r²SCAN+rVV10 predicts that a slab model of the monoclinic Hf₀.₅Zr₀.₅O₂ (010) surface (P21/c, free-standing, 5 cation layers) (Hf/Zr/Hf/Zr plane sequence, bare faces) (remark: not checked against measurements) has a mean cation–anion bond length in cation layer 1 (numbered from the surface, average of the two faces) of 2.085 angstrom, a mean cation–anion bond length in cation layer 2 (numbered from the surface, average of the two faces) of 2.134 angstrom and a mean cation–anion bond length in cation layer 3 (numbered from the surface, average of the two faces) of 2.130 angstrom.